Calculated properties

optPBE-vdW gives LiSbSr in #194 a Debye temperature Θ_D from the average sound velocity of 276.5 K. r2SCAN predicts that LaP2Ta in #166 has a Debye temperature Θ_D from the average sound velocity of 363.2 K. r2SCAN predicts that KSScSe in #160 has a Debye temperature Θ_D from the average sound velocity of 351.9 K. PBEsol predicts that AlAs3Ga3N in #156 has a Debye temperature Θ_D from the average sound velocity of 315.6 K. HSE06 gives Cu5Hg in #65 a Debye temperature Θ_D from the average sound velocity of 249.2 K. PBEsol predicts that Cl6LiNaSn2 in #146 has a Debye temperature Θ_D from the average sound velocity of 143.3 K. r2SCAN predicts that Re4Ta2W in #12 has a Debye temperature Θ_D from the average sound velocity of 377.1 K. PBEsol gives BiGeLiSe3 in #156 a Debye temperature Θ_D from the average sound velocity of 235.2 K. PBEsol predicts that Ni2SbSn in #187 has a Debye temperature Θ_D from the average sound velocity of 333.8 K. MACE-MPA-0 (machine-learned potential) gives CuInS in #62 (remark: doubtful: it relaxed to a cell whose proportions differ from the given one's by over 8%) a Debye temperature Θ_D from the average sound velocity of 197.7 K. r2SCAN predicts that CoMn in #62 has a Debye temperature Θ_D from the average sound velocity of 658.2 K. r2SCAN predicts that In2Ir2MgNb3Ni in #38 has a Debye temperature Θ_D from the average sound velocity of 343.9 K. PBEsol predicts that BeGeHgSe4 in #82 has a Debye temperature Θ_D from the average sound velocity of 224.9 K. PBEsol predicts that Na3NpO4 in #69 has a Debye temperature Θ_D from the average sound velocity of 391.6 K. r2SCAN gives Ge3Lu in #63 (on the lattice of TiGe3) a Debye temperature Θ_D from the average sound velocity of 383.9 K. r2SCAN gives SrY2Cl8 in P4/mmm a Debye temperature Θ_D from the average sound velocity of 259.6 K. PET-OMat-S (machine-learned potential) gives CrCs2F5 in #123 a Debye temperature Θ_D from the average sound velocity of 209.4 K. r2SCAN predicts that As3Ga2In4N3 in #115 has a Debye temperature Θ_D from the average sound velocity of 292.5 K. PBEsol predicts that AlInO8W2 in #164 has a Debye temperature Θ_D from the average sound velocity of 286.3 K. PBEsol predicts that K2Se2Zn in #72 has a Debye temperature Θ_D from the average sound velocity of 191.5 K. r2SCAN predicts that IrBi2 in C2/m has a Debye temperature Θ_D from the average sound velocity of 125.0 K. HSE06 predicts that Ni2O6ScTa in #146 has a Debye temperature Θ_D from the average sound velocity of 538.9 K. r2SCAN gives Ca2CN2H2 in #164 (on the lattice of Sr2CN2H2) a Debye temperature Θ_D from the average sound velocity of 429.7 K. r2SCAN gives Nb3W3Zr2 in #71 a Debye temperature Θ_D from the average sound velocity of 247.2 K. r2SCAN gives MoNi3 in #59 a Debye temperature Θ_D from the average sound velocity of 468.6 K. PBEsol predicts that Ge2Ta in #62 (on the lattice of MoGe2) has a Debye temperature Θ_D from the average sound velocity of 412.3 K. r2SCAN predicts that CdCu2SnTe4 in #39 has a Debye temperature Θ_D from the average sound velocity of 176.8 K. PBEsol gives Be3Hg2S4Se in #119 a Debye temperature Θ_D from the average sound velocity of 312.1 K. PBEsol predicts that FeGaV in #107 has a Debye temperature Θ_D from the average sound velocity of 486.3 K. MACE-MPA-0+D3(BJ) (machine-learned potential) predicts that Al2AsIn3Sb4 in #5 has a Debye temperature Θ_D from the average sound velocity of 210.8 K. PBEsol predicts that Li2NiSr in #63 (on the lattice of SrLi2Pd) has a Debye temperature Θ_D from the average sound velocity of 248.6 K. r2SCAN predicts that AsIn3N2 in #119 has a Debye temperature Θ_D from the average sound velocity of 281.9 K.